Crystal	Symmetry	Theory	Remark	Result
rhombohedral CsPtF₆	#166	PET-MAD-S 1.6 (machine-learned potential)	-	C44 1.57 GPa; Poisson's ratio (Hill) 0.351; aggregate compressional wave velocity V_P 2.275 km/s; polycrystalline shear wave velocity 1.089 km/s; Debye temperature Θ_D from the average sound velocity 138.2 K
trigonal RhPt₄Pd₇	#164	PET-OMat-S (machine-learned potential)	-	C44 37.73 GPa; Poisson's ratio (Hill) 0.380
rhombohedral Pt₄Au₃	#166	PET-OMat-S (machine-learned potential)	-	C44 21.67 GPa; Poisson's ratio (Hill) 0.414
hexagonal CrMo₂CN₂	#187	PET-OMat-S (machine-learned potential)	-	C44 124.6 GPa; Poisson's ratio (Hill) 0.236; aggregate compressional wave velocity V_P 7.903 km/s; polycrystalline shear wave velocity 4.647 km/s; Debye temperature Θ_D from the average sound velocity 719.3 K
rhombohedral Y₂CI₂	#166	PET-OMAD-S+D3(BJ) (machine-learned potential)	-	C44 15.46 GPa; Poisson's ratio (Hill) 0.240
rhombohedral VRu₃Te₆	#148	PET-OMat-S (machine-learned potential)	-	C44 58.90 GPa; maximum zone-centre vibrational frequency of the computational cell 239.1 cm-1; Poisson's ratio (Hill) 0.269; aggregate compressional wave velocity V_P 4.052 km/s; polycrystalline shear wave velocity 2.278 km/s; Debye temperature Θ_D from the average sound velocity 267.0 K
tetragonal Ir₁₂CoNi₂	#87	PET-OMat-S (machine-learned potential)	-	C44 202.5 GPa; maximum zone-centre vibrational frequency of the computational cell 213.0 cm-1; energy of mixing ΔE_mix (reference states: Ir₄Ni and Ir₄Co, both in space group I4/m) -0.844 meV per atom; Poisson's ratio (Hill) 0.261; aggregate compressional wave velocity V_P 5.147 km/s; polycrystalline shear wave velocity 2.926 km/s
tetragonal Sc₂RuBi	#123	PBEsol	-	C44 7.72 GPa; Poisson's ratio (Hill) 0.387
tetragonal MgTiNi₂Bi₂	#122	PET-OMat-S (machine-learned potential)	-	C44 45.56 GPa; maximum zone-centre vibrational frequency of the computational cell 242.3 cm-1; Poisson's ratio (Hill) 0.271; aggregate compressional wave velocity V_P 4.147 km/s; polycrystalline shear wave velocity 2.326 km/s; Debye temperature Θ_D from the average sound velocity 286.8 K
rhombohedral PdPt₃Te₈	#148	LDA	doubtful: differences from other cells or methods may come from unequal k-meshes, smearings or other settings	C44 35.80 GPa
trigonal SnAg₂InBi	#156	PET-MAD-S 1.6 (machine-learned potential)	-	C44 16.66 GPa; maximum zone-centre vibrational frequency of the computational cell 145.8 cm-1; Poisson's ratio (Hill) 0.401; aggregate compressional wave velocity V_P 2.806 km/s; polycrystalline shear wave velocity 1.141 km/s; Debye temperature Θ_D from the average sound velocity 130.9 K
hexagonal Ti₄ZnGeC₂	#187	PET-MAD-S 1.6 (machine-learned potential)	-	C44 78.56 GPa; Poisson's ratio (Hill) 0.250; aggregate compressional wave velocity V_P 6.759 km/s; polycrystalline shear wave velocity 3.901 km/s; Debye temperature Θ_D from the average sound velocity 543.1 K
V2RhC	P63/mmc	PET-OMat-S (machine-learned potential)	-	C44 71.50 GPa; Poisson's ratio (Hill) 0.301; aggregate compressional wave velocity V_P 6.890 km/s; polycrystalline shear wave velocity 3.675 km/s; Debye temperature Θ_D from the average sound velocity 540.1 K
BaVF6	R-3	PET-OMat-S+D3(BJ) (machine-learned potential)	doubtful: the cell is unstable against strain in DFT	C44 14.43 GPa; Poisson's ratio (Hill) 0.295; aggregate compressional wave velocity V_P 4.039 km/s; polycrystalline shear wave velocity 2.177 km/s; Debye temperature Θ_D from the average sound velocity 297.9 K
trigonal RbScHgBr₆	#149	PET-OMAD-S (machine-learned potential)	-	C44 4.70 GPa; Poisson's ratio (Hill) 0.366; aggregate compressional wave velocity V_P 1.969 km/s; polycrystalline shear wave velocity 0.904 km/s; Debye temperature Θ_D from the average sound velocity 91.92 K
Ag2AlBSe4	I-4	MACE-MPA-0 (machine-learned potential)	-	C44 18.84 GPa; Poisson's ratio (Hill) 0.375; aggregate compressional wave velocity V_P 3.893 km/s; polycrystalline shear wave velocity 1.740 km/s; Debye temperature Θ_D from the average sound velocity 207.0 K
tetragonal Ca₅Mg	#123	SevenNet-l3i5 (machine-learned potential)	doubtful: it relaxed to a cell whose proportions differ from the given one's by over 8%	C44 11.45 GPa; Poisson's ratio (Hill) 0.317; aggregate compressional wave velocity V_P 4.165 km/s; polycrystalline shear wave velocity 2.157 km/s; Debye temperature Θ_D from the average sound velocity 212.5 K
Pd4CuAl3	P4/mmm	PET-OMAD-S (machine-learned potential)	-	C44 80.05 GPa; Poisson's ratio (Hill) 0.392; aggregate compressional wave velocity V_P 4.913 km/s; polycrystalline shear wave velocity 2.073 km/s; Debye temperature Θ_D from the average sound velocity 291.4 K
rhombohedral TaW₂Mo₂	#166	EAM (force field)	-	C44 122.7 GPa; Poisson's ratio (Hill) 0.298; aggregate compressional wave velocity V_P 5.312 km/s; polycrystalline shear wave velocity 2.850 km/s; Debye temperature Θ_D from the average sound velocity 374.6 K
tetragonal Zr₂NbBi	#123	MACE-MPA-0 (machine-learned potential)	-	C44 43.05 GPa; Poisson's ratio (Hill) 0.298; aggregate compressional wave velocity V_P 3.844 km/s; polycrystalline shear wave velocity 2.061 km/s; Debye temperature Θ_D from the average sound velocity 243.7 K
tetragonal CdZn₄Se₄Te	#119	Stillinger-Weber (force field)	-	C44 32.50 GPa; Poisson's ratio (Hill) 0.304; aggregate compressional wave velocity V_P 4.444 km/s; polycrystalline shear wave velocity 2.357 km/s; Debye temperature Θ_D from the average sound velocity 268.7 K
BaMgCuAs2	I-4m2	MACE-MPA-0 (machine-learned potential)	-	C44 17.12 GPa; Poisson's ratio (Hill) 0.319; aggregate compressional wave velocity V_P 3.448 km/s; polycrystalline shear wave velocity 1.778 km/s; Debye temperature Θ_D from the average sound velocity 205.7 K
tetragonal SrTiNiAs₂	#119	MACE-MPA-0 (machine-learned potential)	-	C44 20.49 GPa; Poisson's ratio (Hill) 0.314; aggregate compressional wave velocity V_P 4.386 km/s; polycrystalline shear wave velocity 2.282 km/s; Debye temperature Θ_D from the average sound velocity 277.5 K
tetragonal Ti₅S₄	#87	PET-OMat-S (machine-learned potential)	-	C44 60.84 GPa; Poisson's ratio (Hill) 0.269; aggregate compressional wave velocity V_P 6.436 km/s; polycrystalline shear wave velocity 3.620 km/s; Debye temperature Θ_D from the average sound velocity 470.3 K
rhombohedral CuPt₃Co₄O₈	#166	PET-OMAD-S (machine-learned potential)	-	C44 70.80 GPa; maximum zone-centre vibrational frequency of the computational cell 717.9 cm-1; energy of mixing ΔE_mix (reference states: PtCoO₂ and CuCoO₂, both in space group R3̄m) 1.559 meV per atom; Poisson's ratio (Hill) 0.319; aggregate compressional wave velocity V_P 5.938 km/s; polycrystalline shear wave velocity 3.064 km/s
rhombohedral Sr₂PtAl	#160	MACE-MPA-0 (machine-learned potential)	-	C44 7.23 GPa; Poisson's ratio (Hill) 0.327; aggregate compressional wave velocity V_P 2.723 km/s; polycrystalline shear wave velocity 1.381 km/s; Debye temperature Θ_D from the average sound velocity 142.2 K
Hf3Ti3Ge2Si	P-62m	PET-OMat-S (machine-learned potential)	-	C44 95.74 GPa; Poisson's ratio (Hill) 0.265; aggregate compressional wave velocity V_P 5.161 km/s; polycrystalline shear wave velocity 2.920 km/s; Debye temperature Θ_D from the average sound velocity 371.2 K
tetragonal Ca₂Sn₂AsP	#99	PET-OMAD-S (machine-learned potential)	-	C44 9.06 GPa; Poisson's ratio (Hill) 0.313; aggregate compressional wave velocity V_P 3.982 km/s; polycrystalline shear wave velocity 2.078 km/s; Debye temperature Θ_D from the average sound velocity 234.6 K
tetragonal SrRuIrSi₂	#119	MACE-MPA-0 (machine-learned potential)	-	C44 65.52 GPa; Poisson's ratio (Hill) 0.195; aggregate compressional wave velocity V_P 4.796 km/s; polycrystalline shear wave velocity 2.953 km/s; Debye temperature Θ_D from the average sound velocity 366.9 K
Pd3AuBi2Sb6	R-3	PET-OMat-S (machine-learned potential)	-	C44 23.90 GPa; Poisson's ratio (Hill) 0.374; aggregate compressional wave velocity V_P 3.357 km/s; polycrystalline shear wave velocity 1.507 km/s; Debye temperature Θ_D from the average sound velocity 173.2 K
tetragonal HfZr₂CN₂	#139	PET-OMAD-S (machine-learned potential)	-	C44 114.8 GPa; Poisson's ratio (Hill) 0.242; aggregate compressional wave velocity V_P 6.832 km/s; polycrystalline shear wave velocity 3.984 km/s; Debye temperature Θ_D from the average sound velocity 575.5 K
rhombohedral Ta₆Nb	#148	SevenNet-0 (machine-learned potential)	-	C44 16.53 GPa; Poisson's ratio (Hill) 0.473; aggregate compressional wave velocity V_P 3.689 km/s; polycrystalline shear wave velocity 0.838 km/s; Debye temperature Θ_D from the average sound velocity 108.1 K